Simulation summary

* L12 Fe3Ga in Pm-3m, Hg substituting for Ga, 25% Hg: DFT-r2SCAN a-axis length 3.690 Å, mean distance between the dopant and its 12 nearest neighbours 2.658 Å, relative change in volume per atom 4.068 %
* LaTl2P2S7 in C2/m: DFT-r2SCAN a-axis length 20.82 Å, lattice parameter b 6.687 Å, cell parameter along the c axis 9.672 Å, conventional-cell β 109.0 degrees
* GeSi5C5Sn in Pm, antimony atom occupying a tin lattice site (Sb_Sn), 1/4 substitution: DFT-r2SCAN a-axis length 5.790 Å, lattice parameter b 3.272 Å, cell parameter along the c axis 8.016 Å, mean distance between the dopant and its 4 nearest neighbours 2.201 Å, relative change in volume per atom -0.059 %
* Mg2Au9 in C2/m: DFT-r2SCAN a-axis length 14.87 Å, lattice parameter b 4.095 Å, cell parameter along the c axis 6.520 Å, mass density 15.84 g/cm³, avg. NN distance r_NN 2.863 Å, conventional-cell β 105.8 degrees